Calculated properties

Q: What does PBEsol (partly with r2SCAN force constants) + T-matrix and Boltzmann transport give for Ni incorporated on the Ga sublattice in zinc-blende GaAs (neutral charge state, spin moment 3 μ_B, defect density 1×10²⁰ cm⁻³, within the RTA at 300 K) (remark: the same calculation in r2SCAN missed its lab check; leaves out scattering by the defect's spin or reorientation; from a small supercell, whose images affect the defect strongly; sensitive to a small gap between the defect's levels)?
A: The phonon frequency at 50% cumulative lattice thermal conductivity is 1.5 THz and the phonon mean-free-path threshold below which 50% of heat conduction occurs is 210 nm.

Task: estimate the PBEsol (partly with r2SCAN force constants) + T-matrix and Boltzmann transport result for a Ta interstitial in wurtzite GaN in P63mc, no. 186 (+3 charge state, 1 × 10²⁰ defects per cm³, at 300 K within the relaxation time approximation, excluding scattering by free carriers) (remark: the same calculation in r2SCAN missed its lab check on dopants that give free carriers; the defect's scattering is probably a little low; rough, as a distortion around the defect is nearly unstable).
Answer: phonon frequency at 50% cumulative lattice thermal conductivity 2.7 THz and phonon mean-free-path threshold below which 50% of heat conduction occurs 63 nm